DFT results

We ran DD-PBE0 on HSE06 geometries on hafnium at a substitutional site (Hf_C) in C (carbon) in Fd-3m (charge -1, spin 1/2, about D2d symmetry, nucleus: C with 4 C at 1.54 to 1.57 Å, 2.96 Å from the atom with the most spin, mean of 8 alike) and found that its A_iso(¹³C) is 9.50 MHz, its dipolar part of the ¹³C hyperfine interaction, (A∥ − A_iso)/2 is 0.33 MHz and its Voronoi spin population of the atom is 0.010 electrons.
When B on C's site next to Be on Si's site in 4H-SiC in P63mc (4H polytype, charge -2, spin 1/2, on the hexagonal site of Si and the quasi-cubic site of C, about Cs symmetry, nucleus: C with 4 Si at 1.88 to 1.91 Å, 3.08 Å from the atom with the most spin) is calculated with HSE06, the A_iso(¹³C) is 15.6 MHz, the dipolar part of the ¹³C hyperfine interaction, (A∥ − A_iso)/2 is 2.81 MHz, the Voronoi spin population of the atom is 0.028 electrons, the s contribution to the site's PAW-sphere spin magnetisation is 0.003 electrons and the N_p↑ − N_p↓ in the atom's PAW sphere is 0.014 electrons.